At the DFT (PBEsol) level, SrPd2Al intermetallic (P6_3/mmc) shows a density of states within about 0.4 eV of the Fermi energy of 0.442 states/eV per atom.
At the DFT (PBEsol) level, Cd3Sn2PbAs3Sb3 (Cm) shows an E_form of 0.02 eV atom⁻¹.
According to MACE-MPA-0 (machine-learned potential), Ta2WSn (Ama2) has a bulk modulus of 236 GPa.
According to HSE06 hybrid DFT, the (010) surface of FeCo3Pd3 (Imm2) (3.5 Å film) has a magnetization M of 1.52 μB per atom.
According to PBEsol+D3(BJ), Si substituting for Al (4-fold site) in MgInAlO4 (Cm) (1 in 4) (remark: doubtful: it includes the strain energy of another functional's geometry) has a substitution energy of 2.24 eV.
At the DFT (PBEsol) level, Nb on the Sc site (Nb_Sc) in CaScPt2Ga2 intermetallic (P-3m1) (site fraction 1/6) shows a substitution energy of 1.59 eV.
At the HISS level, TlHClBr(010) (Cm) (slab thickness = 10.0 Å) shows a theoretical minimum direct energy gap of 4.870 eV.
At the PBEsol+SOC level, Mn substituting for Te in TeO2 (P212121) (1 in 8) shows a net spin magnetisation per cell of 2.998 μ_B, a maximum local spin moment of 2.510 μ_B and a largest magnitude of the atomic orbital moment μL of 0.024 μ_B.
At the r2SCAN meta-GGA level, CaMg2P2O8 (P-3) shows a me* of 0.51 m_0.
At the CAM-B3LYP level, a neutral P-site vacancy (V_P) (next to 4 Al) in GaAl2P3 (gallium aluminum phosphide) (P6_3mc) (36 atoms/cell) shows a theoretical max. energy gap near EF of 1.566 eV, a theoretical occupied-unoccupied gap of 0.000 eV, a net spin magnetisation per cell of 1 μ_B and a maximum local spin moment of 0.090 μ_B.
At the DFT (PBEsol) level, a (10-10) film of FeB2 (about 10 Å thick, with Mn for the outermost Fe) shows a density of states within about 0.2 eV of the Fermi energy of 0.360 states/eV per atom, a spin polarisation of the electronic states near the Fermi level of 2.16 % and a maximum local spin moment of 1.033 μ_B.
According to r2SCAN+rVV10, FeCoPd2Ni5 intermetallic (Cm) has a density of states within about 0.4 eV of the Fermi energy of 0.849 states/eV per atom, a spin polarisation of the electronic states near the Fermi level of -69.15 %, a maximum local spin moment of 3.220 μ_B and a formation energy referenced to the C2/m phases of Co2Pd2Ni5 and Fe2Pd2Ni5 of -3.688 meV atom⁻¹.